Computed values

cubic Na6O(PO4)I in F-43m, no. 216 by r²SCAN shifted to the HSE06 gap => static refractive index n(0) 1.61, high-frequency dielectric constant 2.60, index of refraction n for 589 nm light 1.64, Abbe number V_d 34, direct optical absorption onset E_onset at 1 μm⁻¹ 4.16 eV, calculated absorption onset energy minus bandgap 0.10 eV
trigonal Pd3P2S8 (palladium thiophosphate) in P-3m1, no. 164 by r²SCAN+rVV10 shifted to the HSE06 gap => static refractive index n(0) 2.54, high-frequency dielectric constant 6.46, index of refraction n for 589 nm light 2.77, birefringence Δn at long wavelengths 0.196, Δn at 589 nm 0.220, Abbe number V_d 7.3